DFT results

* ScZrSn2 [P2/c]: r2SCAN Drude plasma frequency 1.80 eV, rms band velocity at the Fermi level 3.17 ×10⁵ m/s, electrical resistivity times electron MFP 50.6 ×10⁻¹⁶ Ω m², lowest free-carrier plasma energy 1.73 eV, ωp,max 1.88 eV, figure of merit ρλ along the optimal transport axis 45.6 ×10⁻¹⁶ Ω m²
* (H3O)2C2O2N8 [C2/m]: r2SCAN+rVV10 ΔEf -0.20 eV atom⁻¹
* Au6InO8Cl [Fm-3m]: r2SCAN gold 5d density of states at the Fermi energy per eV per gold atom 0.56, indium 5s density of states at the Fermi energy per eV per indium atom 0.00, indium 5p density of states at the Fermi energy per eV per indium atom 0.087, oxygen 2p density of states at the Fermi energy per eV per oxygen atom 0.35, chlorine 3p density of states at the Fermi energy per eV per chlorine atom 0.086
* SrCaCr2O8 [I-4m2]: r2SCAN + SOC r2SCAN Eg w/ SOC 2.68 eV
* Au2BiSb2 [R-3m]: r2SCAN+rVV10 L* 82, CIELAB a* 4, colour coordinate b* -2, CIELAB chroma C* 4
* C8H18Cl3FeN2O6 [C2]: r2SCAN+U+rVV10 2p-projected electron count per N site in the occupied bands 3.3, band center ε_2p − E_VBM of occupied N states -7.13 eV, 1s-projected electron count per H site in the occupied bands 0.6, band center ε_1s − E_VBM of occupied H states -5.76 eV, 3d-projected electron count per Fe site in the occupied bands 5.7, band center ε_3d − E_VBM of occupied Fe states -5.80 eV
* Sc5ZrAl3 [P63/mcm]: r2SCAN calculated energy band gap 0.00 eV
* C21H24O11 [P1]: r2SCAN electronic band gap at the r2SCAN level without SOC 3.56 eV
* SiAs2Te4 [R-3m]: r2SCAN+rVV10 Drude plasma frequency 0.76 eV, rms band velocity at the Fermi level 4.66 ×10⁵ m/s, electrical resistivity times electron MFP 432 ×10⁻¹⁶ Ω m², lowest free-carrier plasma energy 0.65 eV, ωp,max 0.81 eV, figure of merit ρλ along the optimal transport axis 398 ×10⁻¹⁶ Ω m²
* tellurite (TeO2): r2SCAN+rVV10 principal component of the electric field gradient at the tellurium site -50.0 ×10²¹ V/m², tellurium electric field gradient (EFG) asymmetry parameter 0.34
* CuMnGaTe4 [P4122]: r2SCAN+rVV10 4p-projected electron count per Ga site in the occupied bands 2.0, 5s-projected electron count per Te site in the occupied bands 1.8, Te 5s-band center vs. EF (occupied states) -11.39 eV, 5p-projected electron count per Te site in the occupied bands 4.4, Te 5p-band center vs. EF (occupied states) -2.91 eV
* SrCaAu4In2 [R-3m]: r2SCAN hyperbolic bandwidth 0.00 eV, average interband dielectric loss factor ε″ over the 800–2500 nm band 23
* La2CuSn [P21/m]: r2SCAN lanthanum 5d density of states at the Fermi energy per eV per lanthanum atom 0.78, lanthanum 4f density of states at the Fermi energy per eV per lanthanum atom 0.065, copper 3d density of states at the Fermi energy per eV per copper atom 0.053, tin 5s density of states at the Fermi energy per eV per tin atom 0.018, tin 5p density of states at the Fermi energy per eV per tin atom 0.28
* Rh2Pt [Immm]: r2SCAN volume-specific absorption cross-section σ_abs/V of a small sphere in H₂O (400–700 nm) 7.1 μm²/μm³, volume-specific absorption cross-section σ_abs/V of a small sphere in H₂O (700–1350 nm) 1.5 μm²/μm³
* Mg11Ag4Zn9 [Cmmm]: r2SCAN mean Bader atomic volume of magnesium 6.4 Å³, mean Bader atomic volume of silver 27.7 Å³, mean Bader atomic volume of zinc 26.8 Å³
* Hf6BAs2 [P-62m]: r2SCAN 5d-projected electron count per Hf site in the occupied bands 3.1, Hf 5d-band center vs. EF (occupied states) -2.32 eV, 2p-projected electron count per B site in the occupied bands 2.6, B 2p-band center vs. EF (occupied states) -2.89 eV, 4s-projected electron count per As site in the occupied bands 1.4, As 4s-band center vs. EF (occupied states) -12.34 eV
* TmCrB4 [Pbam]: r2SCAN elastic constant C11 533 GPa, elastic constant C12 75.7 GPa, elastic constant C13 69.9 GPa, elastic constant C22 529 GPa, elastic constant C23 75.8 GPa, elastic constant C33 417 GPa
* Ba3SrBi2S [Immm]: r2SCAN+rVV10 calculated SOC-corrected minimum direct gap 0.51 eV
* PdN2F3 [C2/m]: r2SCAN+rVV10 CBM effective mass 3.30 m_e
* Ag2Ge3Te4 [C2/m]: r2SCAN+rVV10 mean Bader atomic volume of silver 20.9 Å³, mean Bader atomic volume of germanium 21.9 Å³, mean Bader atomic volume of tellurium 32.6 Å³
* TiMo2Ga2 [P4/mbm]: r2SCAN closest Ga–Ga contact distance 2.43 Å, minimum molybdenum–gallium bond distance d_min 2.54 Å, minimum titanium–gallium bond distance d_min 2.63 Å
* Sc3Se4 [R-3m]: r2SCAN+rVV10 ΔEf -1.88 eV atom⁻¹
* CeGa2H2 [P6/mmm]: r2SCAN mean Bader atomic volume of cerium 19.9 Å³, mean Bader atomic volume of gallium 17.9 Å³, mean Bader atomic volume of hydrogen 6.6 Å³
* KHBr [C2/m]: r2SCAN+rVV10 closest H–H contact distance 0.75 Å, minimum hydrogen–bromine bond distance d_min 2.94 Å, minimum potassium–hydrogen bond distance d_min 3.02 Å
* Ti6CoBi2 [P-62m]: r2SCAN largest local spin moment inside an integration sphere 0.76 μ_B
* In3O3N [R-3m]: r2SCAN volume per atom 13.7 Å3/atom
* Ni3Pt [P4/mmm]: r2SCAN bulk modulus 223 GPa
* Sc5Ir4Al [P4/mmm]: r2SCAN ε2^inter(0.5 eV) 55, ε2^inter(0.75 eV) 49, ε2^inter(1 eV) 49, ε2^inter(1.25 eV) 35, ε2^inter(1.5 eV) 31, ε2^inter(2 eV) 16
* double perovskite Ba2HoNbO6: r2SCAN ΔEf -3.42 eV atom⁻¹
* Tl2CrBr4 [I4/mmm]: r2SCAN+U+rVV10 principal component of the electric field gradient at the thallium site -5.05 ×10²¹ V/m², thallium electric field gradient (EFG) asymmetry parameter 0.00, principal component of the electric field gradient at the chromium site 3.19 ×10²¹ V/m², chromium electric field gradient (EFG) asymmetry parameter 0.00, absolute value of eQV_zz/h at the chromium nucleus 11.6 MHz, highest-frequency Cr NQR line 5.79 MHz
* LaBiO3 [C2/c]: r2SCAN 6p-projected electron count per Bi site in the occupied bands 1.5, band center ε_6p − E_VBM of occupied Bi states -2.55 eV, 2p-projected electron count per O site in the occupied bands 4.9, band center ε_2p − E_VBM of occupied O states -1.42 eV
* CsAg2CeCl6 [R-3]: r2SCAN+U principal component of the electric field gradient at the chlorine site 0.85 ×10²¹ V/m², chlorine electric field gradient (EFG) asymmetry parameter 0.71, absolute value of eQV_zz/h at the chlorine nucleus 1.68 MHz, highest-frequency Cl NQR line 0.906 MHz